DFT results

CuPt-ordered In2PAs by PET-OMAD-S+D3(BJ) (machine-learned potential) => lowest optical phonon at the zone centre (negative if imaginary) 43.81 cm⁻¹
HgZnSTe in R3m, rhombohedral, ε_[11-20] = +1.5%, uniaxial by DFT (PBE) => lattice constant c 42.75 Å, density 6.268 g/cm³, mean distance to the nearest neighbour 2.565 Å, shortest distance from Te to its first shell of neighbours 2.665 Å, longest distance from Te to its first shell of neighbours 2.812 Å, mean transverse strain -0.502 %
Ga3AlN4 in P3m1, trigonal by PBEsol+D3 => hole mass (harmonic mean over directions) 0.533 m_e
Sc4YAlN6 in C2/m, monoclinic by DFT (PBE) => formation energy -1.6 eV/atom